Simulation summary

TbFe2GeN in Cmcm by r²SCAN (remark: 4f moments left out) => net magnetization 0.00 μB per atom
Sc2Ti2N3 in R-3m, (10-17) surface plane by r²SCAN => surface energy σ 1.51 J/m^2
Zr8C4O3 in C2/m, native C interstitial (C_i) by r²SCAN (remark: with one O atom pushed out of its site, with the framework broken) => interstitial carbon binding energy 2.20 eV
BiZn2VO6 in P-1 by r²SCAN => average volume per atom 13.0 Å3/atom